Calculated properties

At the r²SCAN level, RbKIn2P2O in I4mm shows a ρ of 4.256 g/cm^3, an avg. NN distance r$_{NN}$ of 2.603 Å, an a-axis length of 4.484 Å, a unit-cell parameter c of 16.77 Å and an average In-site bond length (2 nearest neighbors) of 2.242 Å.

At the r²SCAN+rVV10 level, TiSnPtSe6 in Cm shows a ρ of 6.556 g/cm^3, an avg. NN distance r$_{NN}$ of 2.547 Å, an a-axis length of 13.97 Å, a cell length b of 3.706 Å, a unit-cell parameter c of 8.508 Å and a β angle of the conventional unit cell of 106.1 deg.